Computed values

HSE06 predicts that Sr6Y2Al4O15 (space group #5) has a calculated Eg of 5.7 eV.